{"formula": "carborundum", "sg": "#216", "case": "Si-site B impurity at the Lomer edge dislocation with C core, Burgers vector 1/2⟨110⟩, line along ⟨110⟩, glide plane (001), core structure: 5/7 ring, one defect per 12.3 Å of line", "xc": "r2SCAN", "remark": "the crystal between the cell's cores is strongly sheared", "B nearest-neighbour distance at the dislocation core (q = 0) [Å]": 1.54, "Löwdin atomic charge of B at the dislocation core (defect charge state 0) [e]": 0.16, "Hirshfeld μ(B), core site, charge state 0 [Bohr magnetons]": 0.03, "core-centre distance of the minimum-energy site, charge 0 [Å]": 2.2, "percentage excess in Voronoi volume, in the pristine core, at its preferred site in charge state 0 [%]": -6.4}